Calculated properties

When a Ga atom (bonded to 4 O; 3.88 Å from the defect) at an O vacancy holding one H (charge -1; as H on metal; the missing O was bonded to 2 In and 1 Zn; nearest metals In at 2.0 Å, In at 2.1 Å, Zn at 2.7 Å, Zn at 3.5 Å and In at 3.6 Å) in low-density non-crystalline InGaZnO4 (mass density 5.53 g/cm³) is calculated with r²SCAN (remark: not checked against measurements; a learned potential made the glass; it may ionize in a larger cell; metals trap two of the electrons, and in HSE06 such forms are almost never as stable as charge +1; without the cell's charged background, about 0.2 eV higher per unit of positive charge; with the core hole its sign may differ), the initial-state Ga 1s binding-energy shift (relative to its element's mean in the defect-free film) is -0.21 eV and the initial-state Ga 1s binding-energy shift (relative to the same atom without the defect) is 0.11 eV.

When a Ga atom (bonded to 4 O; 3.94 Å from the defect) at interstitial H (charge -1; as H on metal; nearest metals Ga at 1.5 Å, Zn at 2.6 Å, Ga at 3.0 Å, Ga at 3.0 Å and Ga at 3.1 Å) in amorphous multicomponent oxide with In, Ga and Zn cations in a mole ratio of 1:3:2 is calculated with r²SCAN (remark: not checked against measurements; a learned potential made the glass; usually not the lowest form at this charge; without the cell's charged background, about 0.2 eV higher per unit of positive charge; with the core hole its sign may differ), the initial-state Ga 1s binding-energy shift (relative to its element's mean in the defect-free film) is -0.10 eV and the initial-state Ga 1s binding-energy shift (relative to the same atom without the defect) is 0.05 eV.

We ran r²SCAN on a Ga atom (bonded to 4 O; 2.25 Å from the defect) at interstitial H (charge -1; as H on metal; nearest metals Ga at 1.5 Å, Ga at 2.3 Å, Ga at 3.0 Å, Ga at 3.4 Å and Ga at 3.5 Å) in glassy Ga2O3 (remark: not checked against measurements; a learned potential made the glass; usually not the lowest form at this charge; includes a lasting rearrangement of the glass; without the cell's charged background, about 0.2 eV higher per unit of positive charge; with the core hole its sign may differ) and found that its initial-state Ga 1s binding-energy shift (relative to its element's mean in the defect-free film) is 0.19 eV and its initial-state Ga 1s binding-energy shift (relative to the same atom without the defect) is -0.16 eV.